the reaction Mo((CH3)3CN)2(N(CH3)2)2* → Mo((CH3)3CN)2(CH3NCH2)(N(CH3)2)* + H* on Si-terminated tetragonal MoSi2(112) precovered with 1.8 (CH3)3CN per nm², 1.65 nm² cell | RPBE//rev-vdW-DF2 (remark: the barrier may be far too high, as the path may not begin at the reactant's lowest pose; the surface itself rearranges; only an estimate, as no saddle converged) | E_TS − E(gas-phase reactant) 3.46 eV | ΔΔE_TS (covered − clean, each vs. gas phase) 1.41 eV
formation of HCO* and H* from HCHO* on the Ru(0001) slab with Cp preadsorbed at a surface density of 1.9 nm⁻², 1.59 nm² cell | rev-vdW-DF2 (remark: this method missed its lab check on clean surfaces' barriers; any barrier to entering the layer is left out; a reactant or product has no intact minimum) | E_TS − E(gas-phase reactant) -1.26 eV
SiH3Cl* dissociating into SiH3* and Cl* on Ru/Si-terminated RuSi (CsCl type) (110) precovered with 6.2 CO per square nanometre, 0.97 nm² cell | rev-vdW-DF2 (remark: this method missed its lab check on clean surfaces' barriers) | E_TS − E(gas-phase reactant) -0.26 eV | ΔΔE_TS (covered − clean, each vs. gas phase) 0.63 eV
elementary step N2H4* → NH2NH* + H* on CO-covered Mo(110) with 12.5 preadsorbed CO per nm², 1.12 nm² cell | r²SCAN+rVV10//rev-vdW-DF2 (remark: the same calculation in rev-vdW-DF2 missed its lab check on clean surfaces' barriers; any barrier to entering the layer is left out) | E_TS − E(gas-phase reactant) -0.79 eV
the reaction CH3OH* → CH3O* + H* on Ir(211) precovered with 1.6 hfac per nm², 1.82 nm² cell, hfac: hexafluoroacetylacetonate | optB88-vdW//rev-vdW-DF2 (remark: the same calculation in rev-vdW-DF2 missed its lab check on clean surfaces' barriers; any barrier to entering the layer is left out) | E_TS − E(gas-phase reactant) -0.63 eV
the reaction SiH2Cl2* → SiHCl2* + H* on Si-terminated TaSi2(10-12) precovered with 6.5 I per nm², 1.53 nm² cell | rev-vdW-DF2 (remark: this method missed its lab check on clean surfaces' barriers; the barrier may be too high, as the path starts above the reactants' lowest state; the layer rearranges into a higher form than its reference, and a lower one may exist; the search may have missed a lower arrangement of the layer) | E_TS − E(gas-phase reactant) 2.32 eV
Ni(iPr-amd)2* → Ni(CH3CH(CH2)NC(CH3)NCH(CH3)CH3)(iPr-amd)* + H* on Al/Ni-terminated NiAl(110) at a CH3CH(CH2)CH3 precoverage of 1.8 nm⁻², 1.64 nm² cell, iPr-amd: N,N'-diisopropylacetamidinate | r²SCAN+rVV10//rev-vdW-DF2 (remark: the same calculation in rev-vdW-DF2 missed its lab check on clean surfaces' barriers; any barrier to entering the layer is left out) | E_TS − E(gas-phase reactant) -0.82 eV
the reaction TaI5* → TaI4* + I* on Al-terminated Al3Ta(110) precovered with 7.2 CH3 per nm², 1.4 nm² cell | r²SCAN+rVV10//rev-vdW-DF2 (remark: the same calculation in rev-vdW-DF2 missed its lab check on clean surfaces' barriers; the layer has a lower arrangement that the search missed; the layer rearranges into a higher form than its reference, and a lower one may exist; any barrier to entering the layer is left out; only an estimate, as no saddle converged) | E_TS − E(gas-phase reactant) -0.59 eV
Rh(acac)3* → Rh(acac)2* + acac* on B-precovered Rh(211) (11.2 B/nm²), 1.78 nm² cell, acac: acetylacetonate | rev-vdW-DF2 (remark: this method missed its lab check on clean surfaces' barriers; DFT didn't follow the whole path) | E_TS − E(gas-phase reactant) -1.31 eV
the reaction Co(EtCp)2* → Co(EtCp)* + (EtCp)* on Si-terminated CoSi2(111) precovered with 5.4 Cl per nm², 1.49 nm² cell | r²SCAN+rVV10//rev-vdW-DF2 (remark: the same calculation in rev-vdW-DF2 missed its lab check on clean surfaces' barriers; the saddle has no imaginary mode on a rigid slab; any barrier to entering the layer is left out; DFT didn't follow the whole path; the saddle is mainly another motion than the bond's breaking) | E_TS − E(gas-phase reactant) -0.18 eV
reaction Ru(dmbd)(CO)3* → Ru(CH3C(CH2)C(CH2)CH2)(CO)3* + H* on Al-terminated RuAl(100) precovered with 22.3 Ru per nm², 1.61 nm² cell, dmbd: 2,3-dimethylbutadiene | r²SCAN+rVV10//rev-vdW-DF2 (remark: the same calculation in rev-vdW-DF2 missed its lab check on clean surfaces' barriers; may include the slab's own magnetism; the search may have missed a lower arrangement of the layer) | E_TS − E(gas-phase reactant) -5.18 eV
reaction SiH3N(CH3)2* → N(CH3)2* + SiH3* on Si-terminated NiSi2(111) precovered with 3.5 N(CH3)2 per nm², 1.15 nm² cell | RPBE//rev-vdW-DF2 (remark: the layer rearranges into a higher form than its reference, and a lower one may exist) | E_TS − E(gas-phase reactant) 3.13 eV
dissociation of adsorbed Al(hfac)(CH3)2 into adsorbed Al(CH3)2 and adsorbed hfac on Cu(111), hfac: hexafluoroacetylacetonate | RPBE//rev-vdW-DF2 (remark: only an estimate, as no saddle converged) | E_TS − E(gas-phase reactant) 3.43 eV
reaction Cu(dmap)2* → Cu(dmap)* + dmap* on Al-terminated θ-CuAl2(001) precovered with 5.5 C2H5 per nm², 1.83 nm² cell, dmap: 1-dimethylamino-2-propoxide | r²SCAN+rVV10//rev-vdW-DF2 (remark: the same calculation in rev-vdW-DF2 missed its lab check on clean surfaces' barriers; the surface itself rearranges; the layer rearranges into a higher form than its reference, and a lower one may exist; any barrier to entering the layer is left out) | E_TS − E(gas-phase reactant) -0.59 eV
the reaction ZrCp2Cl2* → ZrCp2Cl* + Cl* on Si-terminated ZrSi2(021) (axes c < a < b) | RPBE//rev-vdW-DF2 (remark: DFT didn't follow the whole path) | E_TS − E(gas-phase reactant) 1.21 eV